First-principles data

Ir2TeI4 (space group P-1) was studied in r2SCAN+D4, where its crystallographic density Dx equals 7.73 g/cc and its E_hull (compound itself excluded from the hull) equals 26 meV atom⁻¹.
Within PBE, Re3Os (space group Pm-3m) is found to have a volume of 14.8 Å³ per atom.
VWO4 (space group I4_1md) was studied in r2SCAN+U, where its crystallographic density Dx equals 7.57 g/cc.
Within r2SCAN+U, LiPdMoF6 (space group P42nm) is found to have a crystallographic density Dx of 4.70 g/cc and an E_hull (compound itself excluded from the hull) of 78 meV atom⁻¹.